With r2SCAN meta-GGA, we obtain for fluorite-type CoSi2 (Fm-3m, cubic) (uniaxial strain ∥ [110]: +2%, transverse dimensions constant) (remark: without LO-TO splitting) a highest zone-center phonon frequency of 340 cm⁻¹.

Calculations on NaAg2 (Fd-3m) with DFT (PBE) yield a density of states within about 0.2 eV of the Fermi level of 0.270 states/eV per atom.

Calculations on PdAgSnSb (P3m1, trigonal) with PET-MAD-S 1.6 (machine-learned potential) yield a formation energy of -0.21 eV per atom.

Calculations on Pt2CuAl (P4/mmm, tetragonal) with PET-OMAD-S (machine-learned potential) yield a formation energy of -0.71 eV per atom.